Calculated properties

According to r²SCAN, La2Ni3PdSb4 (P-4m2) has a mean interband ε2 from 800 to 2500 nm of 31.
According to r²SCAN, AcP5 (P21/m) has a field gradient Vzz (Ac) of 18.1 ×10²¹ V/m² and a field gradient's asymmetry (Ac) of 0.15.
At the r2SCAN+U level, ZnCoO3 (P-1, no. 2) shows a nearest neighbours (Co–O) of 1.82 Å and a nearest neighbours (Zn–O) of 1.96 Å.
According to r²SCAN, ScHf2ZnN (P4/mmm, no. 123) has an elastic constant (C11) of 325 GPa, an elastic constant (C12) of 84.5 GPa, an elastic constant (C13) of 60.9 GPa, an elastic constant (C33) of 270 GPa, an elastic constant (C44) of 89.4 GPa and an elastic constant (C66) of 82.2 GPa.